At the DFT-PBE level, hexagonal N2RuTa (P-6) shows an a-axis lattice constant of 5.169 Å, a unit-cell parameter c of 5.770 Å, a ρ of 11.57 g/cm3, a mean nearest-neighbour (NN) spacing of 2.042 Å, a shortest Ta–neighbor distance in the first coordination shell of 2.149 Å and a maximum distance from Ta to its first-shell neighbors of 2.174 Å.
At the DFT-PBEsol level, tetragonal Al2Ir (P4/mmm) (uniaxial [110] strain of +1.5%, laterally clamped) shows an electronic density of states near the Fermi level (within about 0.2 eV) of 0.332 states/eV per atom, a ⟨v_F⟩ of 8.231 10⁵ m/s, a strain-induced change in total energy of 2.240 meV/atom and a uniaxial stress (tension positive) of 2.909 GPa.